First-principles data

r²SCAN on r²SCAN+rVV10 geometries predicts that a surface Si atom (bonded to 3 N, and to O of the adsorbate; 0.3 Å below the adsorbate-free surface's top heavy atom) beside intact adsorbed AlMe2(OiPr) on bare β-Si3N4(0001) (coverage 0.67 per nm²) (remark: the surface is metastable, as it has a lower form; at best metastable, as a reacted form is lower) has a Bader charge on Si in the ground state of 3.08 e and a Bader atomic charge q(Si) in the core-hole final state, hole charge counted of 3.05 e.
r²SCAN on r²SCAN+rVV10 geometries gives a Si atom (in a molecule with no bond to the surface; bonded to O and 3 C) of intact adsorbed SiMe3(OEt) on Ru(0001), with a quarter layer of O in hcp hollows (2×2) (coverage 0.99 per nm²) (remark: the hole is probably overscreened in this small cell) a Bader atomic charge q(Si) in the core-hole final state, hole charge counted of 2.24 e and a gain in QTAIM electron population of the adsorbate due to the core hole (exaggerates the charge transfer) of 0.32.
r²SCAN on r²SCAN+rVV10 geometries predicts that a Si atom (in SiH3; bonded to 3 H, and to Si of the surface) of the adsorbed product of the step Si-H* + SiH3(NiPr2) → Si-SiH3* + HNiPr2 on Si(110):H with a single H on every topmost Si atom (surface coverage 0.80 nm⁻²) (remark: the product may have lower forms) has a Bader charge on Si in the ground state of 1.93 e, a Bader atomic charge q(Si) in the core-hole final state, hole charge counted of 0.83 e and a gain in QTAIM electron population of the adsorbate due to the core hole (exaggerates the charge transfer) of 0.85.
r²SCAN on r²SCAN+rVV10 geometries predicts that a Si atom (in C6H15O6Si; bonded to 3 O, and to O of the surface) of the adsorbed product of the step O-Si(OEt)3* + O3 → O-Si(OEt)2(OCHMe-OOOH)* (earlier: Si(OEt)4 binds at O-H and loses OEt as EtOH) on (101) face of alpha-cristobalite SiO2 carrying 4.9 hydroxyls per square nanometre as single silanols (surface coverage 0.61 nm⁻²) (remark: the product may have lower forms) has a Bader charge on Si in the ground state of 3.21 e, a Bader atomic charge q(Si) in the core-hole final state, hole charge counted of 3.45 e and a gain in QTAIM electron population of the adsorbate due to the core hole (exaggerates the charge transfer) of 0.22.